First-principles data

Crystal & Space group & Case & Theory & Result \\
\hline
Cd2HgZnTe3S & Pmm2 & - & DFT-PBEsol & compression modulus 46 GPa \\
MgMnC2O6 & R-3 & -1.5% biaxial strain in the (10-10) plane & optB88-vdW+U & magnetic moment per atom 0.50 Bohr magnetons per atom \\
BaSrCa$_2$Sb$_2$O & I4mm, #107 & - & DFT-PBEsol & formation energy -1.70 eV atom⁻¹ \\
Na$_3$TeO$_3$F$_3$ & R3, #146 & P = 12 GPa & MACE-MPA-0+D3(BJ) (machine-learned potential) & frequency of the lowest Γ-point optical mode (negative values denote imaginary frequencies) 152.7 cm^-1 \\